{"formula": "anatase TiO2 with 1 La for Ti and 1 P for Ti in 8 formula units", "case": "lowest arrangement found, stress-free, space group P1, the ideal anatase cell's axes a ≤ b, single domain at 0 K and fixed strain", "xc": "PBEsol", "remark": "the same calculation in r2SCAN+rVV10 missed its lab check; the anatase cell is probably only metastable; the anatase cell is partly reconstructed", "effective k value along a over ±1 MV/cm": 27.2, "dielectric polarisation induced along a by a 1 MV cm⁻¹ field in the lower-permittivity sense [μC/cm²]": 2.24, "energy stored per unit volume at 1 MV/cm along a, in the less easily polarised sense [J/cm³]": 1.11, "electric-field-induced polarisation at 1 MV/cm along the softer of the ±a directions [μC/cm²]": 2.39, "energy storage density (ESD) at 1 MV/cm in the softer of the ±a directions [J/cm³]": 1.21}
{"formula": "CH2NH* → CH2N* + H* on the Ni/Si-terminated NiSi(010) surface (lattice parameters b < a < c)", "xc": "harmonic transition-state theory on optB88-vdW//rev-vdW-DF2", "remark": "the same calculation in rev-vdW-DF2 missed its lab check on barriers", "log10(kf/s⁻¹) at 200 °C": -3.0, "log10(kf/s⁻¹) at 300 °C": -0.1, "log10(kf/s⁻¹) at 400 °C": 1.9, "log10 of the reverse rate constant in s⁻¹ at 300 °C, per site at unit coverages": 2.7, "log₁₀ of the surface reaction probability per collision from the gas phase at 300 °C": 0.0}
{"formula": "elementary step Mo(NH2)Br* → Mo(NH2)* + Br* on β-Mo2N(001) (Mo/N termination)", "xc": "harmonic transition-state theory on RPBE//rev-vdW-DF2", "log10 of the reverse rate constant in s⁻¹ at 300 °C, per site at unit coverages": 12.5}
{"formula": "a-Al2O3 on a-InGaZnO4", "case": "In atom (bonded to 4 O at 2.07 to 2.29 Å and 1 N at 2.14 Å; bonded to the added N; 1.1 Å into the amorphous InGaZnO4 from the interface) at an O vacancy with added N (charge -1; 2.5 Å into the amorphous InGaZnO4 from the interface) in a stack", "xc": "PBEsol ΔSCF on HSE06 geometries", "remark": "atoms' shifts narrowly missed their lab check; one small model of the interface; includes a wider rearrangement of the stack", "In 3d CLS vs. the same atom with the defect absent [eV]": -0.63, "initial-state contribution to the In 3d core-level shift relative to the same atom without the defect [eV]": -0.54, "In 3d chemical shift due to final-state effects, relative to the same atom in the defect-free system [eV]": -0.09}
{"formula": "CHC(C)OH* → CHC(C)O* + H* on Cu(111)", "xc": "harmonic transition-state theory on RPBE//rev-vdW-DF2", "log10(kf/s⁻¹) at 200 °C": -2.6, "log10(kf/s⁻¹) at 300 °C": 0.2, "log10(kf/s⁻¹) at 400 °C": 2.2, "log10 of the reverse rate constant in s⁻¹ at 300 °C, per site at unit coverages": 4.5}
{"formula": "uncovered amorphous Al2O3 surface", "case": "reaction Al(CH3COO)* + CH3COOH(g) → Al(CH3COO)2* + H* (on O) at a top Al atom (originally bonded to 3 O), 1.11 nm² cell", "xc": "ωB97M-V//r2SCAN+rVV10", "remark": "not checked against measurements; one patch of a glass that a learned potential made", "ligand uptake energy (negative = exothermic) [eV]": -2.83}
{"formula": "amorphous 3:1:1 indium-gallium-zinc oxide", "case": "O atom (bonded to 4 In at 2.12 to 2.25 Å), defect-free, quenched sample 3", "xc": "r2SCAN", "remark": "such values missed their lab check; a learned potential made the glass", "C_Q (e²qQ/h) of ¹⁷O [MHz]": -1.92, "asymmetry parameter η of the electric field gradient tensor": 0.65}
{"formula": "β-Si3N4(0001) with 6.0 F and 6.0 NH per nm²", "case": "etch step (*N)2(*NH)SiF + CH3F(g) → (*N)2SiF2 + *NH(CH3) (CH3F breaking the Si-N back bond (to *NH)), 1.50 nm² cell", "xc": "HSE06-D3(BJ)//r2SCAN+rVV10 with a CCSD(T) cluster correction", "remark": "not checked against measurements", "E_ads = E(surface + reactant) − E(surface) − E(reactant) [eV]": -0.33, "reaction energy from separated reactants to product [eV]": 2.05}
{"formula": "T-phase (P42/nmc) HfO2 (100) film with 8 layers of metal ions and vacuum on both sides", "case": "indexed on a 3.6 × 3.6 × 5.2 Å cell, with 2 × (O replaced by 2 F) on each face per 37 Å² cell", "xc": "one-shot HSE06 on r2SCAN+rVV10 orbitals and geometries", "remark": "not checked against measurements", "polymorph energy of the bulk from which the slab was cut, measured from the monoclinic (P21/c) bulk [meV per cation]": 155.5}
{"formula": "thermal ALD of Ni2Si on Ni-terminated δ-Ni2Si(100) (axes b < a < c) from Ni(CH2CHCH2)Cp, then SiH4, then H2", "case": "doses: 10 Pa for 2 s then 100 Pa for 10 s then 100 Pa for 10 s, with 5 s purges", "xc": "a mean-field microkinetic model on r2SCAN+rVV10//rev-vdW-DF2 (worse than guessing on published processes)", "remark": "this model missed its lab check; growth from the precursor alone may be false; the precursor already loosens a ligand as it lands; the model has no sink for the precursor's carbon, so any that stays limits growth; saturation is unsure, as dense layers rebuild the surface; self-limited growth, off the film's composition, with solid SiC favoured", "net Ni growth per cycle at 100 °C [atoms/nm²]": 5.8, "net Si growth per cycle at 100 °C [atoms/nm²]": 12, "net Ni growth per cycle at 200 °C [atoms/nm²]": 4.8, "net Si growth per cycle at 200 °C [atoms/nm²]": 9.7, "net Ni growth per cycle at 300 °C [atoms/nm²]": 2.7, "net Si growth per cycle at 300 °C [atoms/nm²]": 5.5}
{"formula": "amorphous In-Ga-O with In:Ga = 2:1", "case": "O atom (bonded to 3 In; to 3 In and 1 Ga without the defect; 3.95 Å from the defect) at an O vacancy (charge 0; the missing O was bonded to 3 In and 1 Ga; nearest metals In at 1.7 Å, In at 2.0 Å, Ga at 2.2 Å, In at 2.7 Å and Ga at 3.3 Å)", "xc": "r2SCAN", "remark": "such values missed their lab check; a learned potential made the glass; includes a lasting rearrangement of the glass", "C_Q (e²qQ/h) of ¹⁷O [MHz]": -1.53, "asymmetry parameter η of the electric field gradient tensor": 0.37}
{"formula": "Al(EtCp) adsorbed on Al-terminated RuAl(100)", "xc": "r2SCAN+rVV10//rev-vdW-DF2", "remark": "the same calculation in rev-vdW-DF2 missed its lab check", "ΔE_ads (negative for stable adsorption) [eV]": -1.29, "formation energy with Al(s), CH4(g) and H2(g) as reference states [eV]": 7.75}